Li12Ta3BiO16 (R3m, no. 160) | HSE06 hybrid DFT | volume 9.5 Å³/atom
LaRuRhSiP (C2) | MACE-MPA-0 (machine-learned potential) | volume 17.2 Å³/atom
MgCd2S3 (Cmc21) | HSE06 hybrid DFT | volume 24.5 Å³/atom
ordered Rb0.75K1.25PdSSe (P1, no. 1) | r2SCAN meta-GGA | volume 26.6 Å³/atom